First-principles data

| compound | space group | case | functional | remark | result |
|---|---|---|---|---|---|
| trigonal AuPd₂InSn₂ | P3̄m1 | (112̄0) facet, thickness t = 9.1 Å | HSE | doubtful: it includes the strain energy of another functional's geometry | surface energy σ 0.67 J/m² |
| orthorhombic Y₃Cu₂ | Cmmm | (100) facet, thickness t = 4.4 Å | MS0 | - | D(E) averaged from about 0.2 eV below to about 0.2 eV above EF 1.312 states/eV per atom |